First-principles data

compound	space group	system	functional	remark	result
UPd₂Sn₃	P6/mmm, no. 191	-	HSE06	not the ground state	DOS near EF (about ±0.2 eV) 0.611 states/eV per atom; spin polarization near EF 52.62 %; maximum spin magnetic moment on a single atom 2.732 μB
VMnIrRh	Pmmm	+4.5% biaxial strain in the (001) plane, other dimensions held	optB88-vdW	doubtful	DOS near EF (about ±0.2 eV) 1.011 states/eV per atom; mean carrier speed at the Fermi energy 3.632 10⁵ m/s; spin polarization near EF -31.46 %; maximum spin magnetic moment on a single atom 2.653 μB
Ru₅Cu₂Ni	R3̄m, no. 166	-	r2SCAN	-	DOS near EF (about ±0.2 eV) 0.966 states/eV per atom; spin polarization near EF 3.68 %; maximum spin magnetic moment on a single atom 1.274 μB
Ag₃In₅	Pmmm, no. 47	-	PBEsol	-	DOS near EF (about ±0.2 eV) 0.348 states/eV per atom
TiCo₄Al₃	P4/mmm, no. 123	(110) biaxial strain, ε = +2.4%	PBEsol	-	DOS near EF (about ±0.2 eV) 0.571 states/eV per atom; strain energy 13.57 meV per atom; direction-averaged in-plane stress σip (positive for tension) 7.710 GPa
Pb₂CSn	Ama2, no. 40	-	mTASK	-	DOS near EF (about ±0.2 eV) 0.250 states/eV per atom
NbRuCo₄	F4̄3m, no. 216	(111) biaxial strain, ε = +0.75%	PBEsol	-	DOS near EF (about ±0.2 eV) 1.343 states/eV per atom; spin polarization near EF -42.29 %; maximum spin magnetic moment on a single atom 1.390 μB; E_MCA (positive: easy axis, negative: easy plane) -0.010 meV per atom; MAE per unit volume (positive for easy-axis anisotropy) -0.130 MJ/m³; orbital contribution to the magnetic moment of the most magnetic element 0.067 μB
Hf₃Zr₃PdSb₂	P6̄2m, no. 189	(0001) biaxial strain, ε = +3%	OFR2	-	DOS near EF (about ±0.2 eV) 0.527 states/eV per atom; strain energy 26.29 meV per atom; direction-averaged in-plane stress σip (positive for tension) 6.546 GPa
HfPd₂In	P4/mmm, no. 123	+1.5% strain along the [100] axis, no transverse cell relaxation	LDA	-	DOS near EF (about ±0.2 eV) 0.510 states/eV per atom; mean carrier speed at the Fermi energy 4.020 10⁵ m/s; strain energy 2.325 meV per atom; σ (uniaxial, tension positive) 2.794 GPa
La3AuN3	P4/mmm	+2.25% uniaxial strain along [100]	r2SCAN	-	DOS near EF (about ±0.2 eV) 0.256 states/eV per atom; strain energy 4.432 meV per atom; σ (uniaxial, tension positive) 3.445 GPa
PtBi₂	C2/m, no. 12	-	rev-vdW-DF2	-	DOS near EF (about ±0.2 eV) 0.384 states/eV per atom
HfTiTe₄	P2/m, no. 10	-	r2SCAN+rVV10	-	DOS near EF (about ±0.2 eV) 0.321 states/eV per atom